ordered Ta0.75Nb0.25C (space group Fmm2) | HSE06 | E_form -0.3 eV atom⁻¹
Al2Ga2S5Se (space group C2) | mBEEF | E_form -0.8 eV atom⁻¹
Hf3Te2Se (space group C2/m) | rev-vdW-DF2 | E_form -0.8 eV atom⁻¹
ScIn3S6 (space group R-3) | HSE06 | E_form -1.0 eV atom⁻¹
RbIF (space group I4/mmm) | PBEsol | E_form -1.9 eV atom⁻¹
Rb2NaBi (space group P63/mmc) | HSE06 | E_form -0.4 eV atom⁻¹
SnCu2SbBi2 (space group Cm) | PBEsol | E_form 0.1 eV atom⁻¹
AlCoNiCu (space group Pmmm) | LDA (remark: doubtful: it relaxed to a cell whose proportions differ from the given one's by over 8%) | E_form -0.3 eV atom⁻¹
LaZrAgN (space group Cmcm) | PET-MAD-S 1.6 (machine-learned potential) | E_form -1.1 eV atom⁻¹
Mg2Hg3SeTe4 (space group Immm) | PET-OMat-S (machine-learned potential) | E_form -0.4 eV atom⁻¹
TiPdAu (space group I4mm) | SevenNet-0 (machine-learned potential) | E_form -0.6 eV atom⁻¹
Sc2GeTe (space group P3m1), P3m1 chemical order, 38% hetero-pairs | LDA (remark: doubtful: it includes the strain energy of another functional's geometry) | E_form -1.0 eV atom⁻¹
LiNbO3-type ZnTiO3 | RPA@r²SCAN (remark: doubtful: it includes the strain energy of another functional's geometry) | E_form -2.6 eV atom⁻¹ [experiment: ZnTiO3 (R-3): formation enthalpy -309.1 kcal/mol, or -2.681 eV/atom (298 K)]
Hf3Zr3CoSb2 (space group P-62m) | HSE06 | E_form -0.6 eV atom⁻¹
KLiCrO4 (space group I-4) | PBEsol | E_form -2.1 eV atom⁻¹
Ca2Cu2Cr2TeS5 (space group Pm) | PBEsol | E_form -0.9 eV atom⁻¹